DFT results

We ran harmonic transition-state theory on rev-vdW-DF2 on bond scission in Al(C2H5)3* to give Al(C2H5)2* and C2H5* on Al-terminated Al3Ti(110) with a pre-existing I adlayer of 6.4 atoms per nm² (A = 1.4 nm²) (remark: this method missed its lab check on clean surfaces' barriers; the barrier may be too high, as the path starts above the reactants' lowest state; may be too fast, as any rise to the separated fragments isn't counted) and found that its log10(k_1/s⁻¹), forward step, T = 200 °C is -9.6, its log10(k_1/s⁻¹), forward step, T = 300 °C is -6.1, its log10(k_1/s⁻¹), forward step, T = 400 °C is -3.6 and its log10 of the reactive sticking coefficient at 300 °C, neglecting site blocking by the layer is -18.0.
We ran harmonic transition-state theory on optB88-vdW//rev-vdW-DF2 on scission of HCHO* into CH2* and O* on the (011) face of IrSi terminated by Si (axes b < a < c) (remark: the same calculation in rev-vdW-DF2 missed its lab check on barriers) and found that its log10(k_1/s⁻¹), forward step, T = 200 °C is 1.7, its log10(k_1/s⁻¹), forward step, T = 300 °C is 3.8, its log10(k_1/s⁻¹), forward step, T = 400 °C is 5.2, its log10 k_b (s⁻¹ per site, unit coverages) at 300 °C is 6.9 and its reactive sticking coefficient at 300 °C (log10) is 0.0.
We ran harmonic transition-state theory on rev-vdW-DF2 on dissociation of adsorbed B2 into 2 adsorbed B atoms on Al/Rh-terminated RhAl(110) (remark: this method missed its lab check on barriers; the barrier may be too low, as DFT didn't follow the whole path) and found that its log10(k_1/s⁻¹), forward step, T = 200 °C is 4.9, its log10(k_1/s⁻¹), forward step, T = 300 °C is 6.3, its log10(k_1/s⁻¹), forward step, T = 400 °C is 7.4 and its log10 k_b (s⁻¹ per site, unit coverages) at 300 °C is 1.5.
When the dissociation of adsorbed CH3CH2CH into adsorbed CH3CH2C and H on Mo(110) is calculated with harmonic transition-state theory on optB88-vdW//rev-vdW-DF2 (remark: the same calculation in rev-vdW-DF2 missed its lab check on barriers), the log10(k_1/s⁻¹), forward step, T = 200 °C is 12.0, the log10(k_1/s⁻¹), forward step, T = 300 °C is 12.3, the log10(k_1/s⁻¹), forward step, T = 400 °C is 12.4 and the log10 k_b (s⁻¹ per site, unit coverages) at 300 °C is 4.7.
When transfer of one H atom from adsorbed cyclo[CH2CH2CH2CHCH] to the surface, giving cyclo[CH2CH2CHCHCH]*, on the silicon-terminated (111) facet of NiSi2 is calculated with harmonic transition-state theory on optB88-vdW//rev-vdW-DF2 (remark: the same calculation in rev-vdW-DF2 missed its lab check on barriers), the log10(k_1/s⁻¹), forward step, T = 200 °C is 3.9, the log10(k_1/s⁻¹), forward step, T = 300 °C is 5.6, the log10(k_1/s⁻¹), forward step, T = 400 °C is 6.9, the log10 k_b (s⁻¹ per site, unit coverages) at 300 °C is 6.5 and the reactive sticking coefficient at 300 °C (log10) is -2.0.
When AlH3F* + RuF4* → RuHF4* + AlH2F* on Ru(0001) is calculated with harmonic transition-state theory on RPBE//rev-vdW-DF2 (remark: only an estimate, as no saddle converged), the base-10 logarithm of the per-site forward rate constant in s⁻¹ at 200 °C and unit coverages is -6.6, the base-10 logarithm of the per-site forward rate constant in s⁻¹ at 300 °C and unit coverages is -3.3, the base-10 logarithm of the per-site forward rate constant in s⁻¹ at 400 °C and unit coverages is -1.0 and the log10 k_b (s⁻¹ per site, unit coverages) at 300 °C is -1.0.
We ran harmonic transition-state theory on RPBE//rev-vdW-DF2 on dissociation of adsorbed CH3CH2CH2C into CH3CH2CHC* and H* on Si-terminated Mo3Si(110) and found that its log10(k_1/s⁻¹), forward step, T = 200 °C is 7.3, its log10(k_1/s⁻¹), forward step, T = 300 °C is 8.2, its log10(k_1/s⁻¹), forward step, T = 400 °C is 8.9 and its log10 k_b (s⁻¹ per site, unit coverages) at 300 °C is 11.1.
When the dissociation of adsorbed HCOOH into adsorbed CHOH and O on Rh(111) is calculated with harmonic transition-state theory on RPBE//rev-vdW-DF2, the log10(k_1/s⁻¹), forward step, T = 200 °C is -1.5, the log10(k_1/s⁻¹), forward step, T = 300 °C is 0.9, the log10(k_1/s⁻¹), forward step, T = 400 °C is 2.5, the log10 k_b (s⁻¹ per site, unit coverages) at 300 °C is 5.3 and the reactive sticking coefficient at 300 °C (log10) is -15.1.